First-principles data

RuCl₄* dissociation to RuCl₃* + Cl* over Al-precovered, Al-terminated RuAl(100) (14.9 adatoms/nm²), 1.07 nm² of surface per periodic cell; harmonic transition-state theory on RPBE//rev-vdW-DF2 (remark: the saddle has no imaginary mode on a rigid slab; the layer is metastable; the saddle is mainly another motion than the bond's breaking; may be too fast, as any rise to the separated fragments isn't counted); log10 γ at 300 °C, γ = reaction probability per gas-surface collision 0.0
bond-breaking step that turns adsorbed Al(C₂H₅)₂Cl into adsorbed Al(C₂H₅)₂ plus chlorine adatom on Al/Ir-terminated IrAl(110); harmonic transition-state theory on RPBE//rev-vdW-DF2; log10 γ at 300 °C, γ = reaction probability per gas-surface collision -2.7
RhH(CO)₄(ads) → Rh(CO)₄(ads) + H(ads) on Rh(111) at a CO precoverage of 6.0 nm⁻², 1.01 nm² of surface per periodic cell; harmonic transition-state theory on r2SCAN+rVV10//rev-vdW-DF2 (remark: the same calculation in rev-vdW-DF2 missed its lab check on clean surfaces' barriers; the layer rearranges into a higher form than its reference, and a lower one may exist; any barrier to entering the layer is left out; the slab's lower magnetic state isn't used); log10 γ (reaction probability per gas-phase collision with the surface, no blocking by the layer, 300 °C) 0.0
Ir(CH₂CHCH₂)₃(ads) → Ir(CH₂CHCH₂)₂(CH₂CCH₂)(ads) + H(ads) on Ir(211) at a CO precoverage of 7.7 nm⁻², 1.82 nm² of surface per periodic cell; harmonic transition-state theory on optB88-vdW//rev-vdW-DF2 (remark: the same calculation in rev-vdW-DF2 missed its lab check on clean surfaces' barriers; any barrier to entering the layer is left out; may be too fast, as any rise to the separated fragments isn't counted); log10 γ (reaction probability per gas-phase collision with the surface, no blocking by the layer, 300 °C) 0.0
N₂O(ads) → NO(ads) + N(ads) on Ru(0001) at a C₂H₅ precoverage of 4.9 nm⁻², 1.02 nm² of surface per periodic cell; harmonic transition-state theory on RPBE//rev-vdW-DF2 (remark: the layer has a lower arrangement that the search missed; the layer rearranges into a higher form than its reference, and a lower one may exist; the search may have missed a lower arrangement of the layer; any barrier to entering the layer is left out); log10 γ (reaction probability per gas-phase collision with the surface, no blocking by the layer, 300 °C) -6.2
surface reaction SiHCl₃* → SiHCl₂* + Cl* on silicon-terminated NbSi₂(10-12) precovered with 7.8 CH₃/nm², 1.53 nm² of surface per periodic cell; harmonic transition-state theory on RPBE//rev-vdW-DF2 (remark: the barrier may be too high, as the path starts above the reactants' lowest state; the surface itself rearranges; the layer rearranges into a higher form than its reference, and a lower one may exist; may include a further rebuilding of the surface; the barrier may be too low, as DFT didn't follow the whole path); log10 γ (reaction probability per gas-phase collision with the surface, no blocking by the layer, 300 °C) -31.0
Mo(N(CH₃)₂)4(ads) → Mo(CH₃NCH₂)(N(CH₃)₂)3(ads) + H(ads) on the Mo(110) surface precovered with 9.1 NH per nm², 1.75 nm² of surface per periodic cell; harmonic transition-state theory on rev-vdW-DF2 (remark: this method missed its lab check on clean surfaces' barriers; the layer has a lower arrangement that the search missed; the layer rearranges into a higher form than its reference, and a lower one may exist; may be too fast, as any rise to the separated fragments isn't counted); log10 γ (reaction probability per gas-phase collision with the surface, no blocking by the layer, 300 °C) -3.1
the reaction Pt(CH3)2(CO)2* → Pt(CH3)2(CO)* + CO* on Si-terminated PtSi(011) (axes b < a < c) precovered with 17.7 Pt per nm², 1.58 nm² cell; harmonic transition-state theory on RPBE//rev-vdW-DF2 (remark: may be too fast, as any rise to the separated fragments isn't counted); log10 γ at 300 °C, γ = reaction probability per gas-surface collision -0.7
the reaction Al(Me-amd)(CH3)2* → Al(CH3)2* + Me-amd* on Cu(111), Me-amd: N,N'-dimethylacetamidinate; harmonic transition-state theory on rev-vdW-DF2 (remark: this method missed its lab check on barriers); log10 γ at 300 °C, γ = reaction probability per gas-surface collision -2.6
AlH(CH₃)₂* → AlH(CH₃)* + CH₃* on Al/Rh-terminated RhAl(110) with 15.8 Rh/nm² preadsorbed, 1.01 nm² of surface per periodic cell; harmonic transition-state theory on optB88-vdW//rev-vdW-DF2 (remark: the same calculation in rev-vdW-DF2 missed its lab check on clean surfaces' barriers; the barrier may be far too high, as the top wasn't joined to the reactant; no saddle, as the path falls straight to the products); log10 γ at 300 °C, γ = reaction probability per gas-surface collision 0.0
the reaction Al(CH3)2Cl* → Al(CH3)Cl* + CH3* on Al-terminated γ-TiAl(110) precovered with 3.7 CH3CH(CH3)O per nm², 1.37 nm² cell; harmonic transition-state theory on rev-vdW-DF2 (remark: this method missed its lab check on clean surfaces' barriers; the layer rearranges into a higher form than its reference, and a lower one may exist; the search may have missed a lower arrangement of the layer; any barrier to entering the layer is left out; no saddle, as the path falls straight to the products; may be too fast, as any rise to the separated fragments isn't counted); log10 γ (reaction probability per gas-phase collision with the surface, no blocking by the layer, 300 °C) -5.3
F elimination from adsorbed RhF₆ to adsorbed RhF₅ on Si-terminated RhSi(011) (MnP-type, lattice axes b < a < c) carrying 20.2 Rh/nm², 1.58 nm² of surface per periodic cell; harmonic transition-state theory on RPBE//rev-vdW-DF2 (remark: may be too fast, as any rise to the separated fragments isn't counted); log10 γ at 300 °C, γ = reaction probability per gas-surface collision 0.0
the reaction MoF6* → MoF5* + F* on Si-terminated tetragonal MoSi2(112) precovered with 7.3 H per nm², 1.24 nm² cell; harmonic transition-state theory on rev-vdW-DF2 (remark: this method missed its lab check on clean surfaces' barriers; the surface itself rearranges; the layer rearranges into a higher form than its reference, and a lower one may exist; any barrier to entering the layer is left out; the saddle is mainly another motion than the bond's breaking; may be too fast, as any rise to the separated fragments isn't counted); log10 γ (reaction probability per gas-phase collision with the surface, no blocking by the layer, 300 °C) 0.0
reaction Ni(CH2CHCH2)(Cp)* → Ni(cyclo[CCHCHCHCH])(CH2CHCH2)* + H* on Ni-terminated δ-Ni2Si(100) (axes b < a < c) precovered with 5.7 CH3 per nm², 1.05 nm² of surface per periodic cell; harmonic transition-state theory on optB88-vdW//rev-vdW-DF2 (remark: the same calculation in rev-vdW-DF2 missed its lab check on clean surfaces' barriers; the layer rearranges into a higher form than its reference, and a lower one may exist; the barrier may be too low, as DFT didn't follow the whole path; any barrier to entering the layer is left out; may be too fast, as any rise to the separated fragments isn't counted); log10 γ (reaction probability per gas-phase collision with the surface, no blocking by the layer, 300 °C) -1.8
splitting of surface-bound Al(CH₃)₂Cl into adsorbed Al(CH₃)₂ and one chlorine adatom on the aluminum-terminated (110) face of Al₃Ta precovered with 17.9 tantalum atoms per square nanometer, 1.4 nm² of surface per periodic cell; harmonic transition-state theory on rev-vdW-DF2 (remark: this method missed its lab check on clean surfaces' barriers; no saddle was found on the path; may be too fast, as any rise to the separated fragments isn't counted); log10 γ at 300 °C, γ = reaction probability per gas-surface collision 0.0
reaction Co(acac)3* → Co(CH3C(O)CHC(CH2)O)(acac)2* + H* on Co/Si-terminated CoSi(100) precovered with 1.9 N(CH3)2 per nm², 1.56 nm² cell, acac: acetylacetonate; harmonic transition-state theory on r2SCAN+rVV10//rev-vdW-DF2 (remark: the same calculation in rev-vdW-DF2 missed its lab check on clean surfaces' barriers; the energy of spin polarization is rev-vdW-DF2's; any barrier to entering the layer is left out; the slab's lower magnetic state isn't used; may be too fast, as any rise to the separated fragments isn't counted); log10 γ (reaction probability per gas-phase collision with the surface, no blocking by the layer, 300 °C) -0.5
the reaction SiH3N(CH3)2* → N(CH3)2* + SiH3* on Ni/Si-terminated NiSi(111) precovered with 2.6 PF3 per nm², 1.16 nm² cell; harmonic transition-state theory on rev-vdW-DF2 (remark: this method missed its lab check on clean surfaces' barriers; the saddle has no imaginary mode on a rigid slab; the layer rearranges into a higher form than its reference, and a lower one may exist; may be too fast, as any rise to the separated fragments isn't counted); log10 γ (reaction probability per gas-phase collision with the surface, no blocking by the layer, 300 °C) 0.0
reaction Al(CH₃)₂Cl* → Al(CH₃)Cl* + CH₃* on the Al/Co termination of CoAl(110) precovered by PF₃ at 3.3 per nm², 0.91 nm² of surface per periodic cell; harmonic transition-state theory on r2SCAN+rVV10//rev-vdW-DF2 (remark: the same calculation in rev-vdW-DF2 missed its lab check on clean surfaces' barriers; the slab's lower magnetic state isn't used; may be too fast, as any rise to the separated fragments isn't counted); log10 γ (reaction probability per gas-phase collision with the surface, no blocking by the layer, 300 °C) 0.0
conversion of adsorbed Cu(acac)2 into adsorbed Cu(acac) plus adsorbed acac on Al-terminated θ-CuAl₂(001) covered beforehand with 2.7 CH₃CH(CH₂)CH₃ per nm², 1.83 nm² cell, acac: acetylacetonate; harmonic transition-state theory on r2SCAN+rVV10//rev-vdW-DF2 (remark: the same calculation in rev-vdW-DF2 missed its lab check on clean surfaces' barriers; the surface itself rearranges; the layer rearranges into a higher form than its reference, and a lower one may exist; the search may have missed a lower arrangement of the layer; may be too fast, as any rise to the separated fragments isn't counted); log10 γ (reaction probability per gas-phase collision with the surface, no blocking by the layer, 300 °C) 0.0
surface reaction MoO₂Br₂* → MoO₂Br* + Br* on silicon-terminated Mo₃Si(110) precovered with 7.4 CH₃/nm², 1.35 nm² of surface per periodic cell; harmonic transition-state theory on RPBE//rev-vdW-DF2 (remark: the layer has a lower arrangement that the search missed; the surface itself rearranges; the layer rearranges into a higher form than its reference, and a lower one may exist; may be too fast, as any rise to the separated fragments isn't counted); log10 γ (reaction probability per gas-phase collision with the surface, no blocking by the layer, 300 °C) -37.4
the reaction Ru(CO)4* → Ru(CO)3* + CO* on Ru/Si-terminated CsCl-type RuSi(110) precovered with 5.1 Cl per nm², 0.97 nm² cell; harmonic transition-state theory on rev-vdW-DF2 (remark: this method missed its lab check on clean surfaces' barriers; the barrier may be too high, as the path starts above the reactants' lowest state; the saddle has no imaginary mode on a rigid slab; the layer rearranges into a higher form than its reference, and a lower one may exist; may be too fast, as any rise to the separated fragments isn't counted); log10 γ (reaction probability per gas-phase collision with the surface, no blocking by the layer, 300 °C) 0.0